First-principles data

VS (P6̄m2, #187) was studied in GGA-PBEsol, where its density of states N(E) averaged over approximately EF ± 0.4 eV equals 0.680 states/eV per atom.
The (0001) surface of In2Te (P-3m1) (5.5 Å film) was studied in HSE, where its calculated band-gap energy equals 1.19 eV.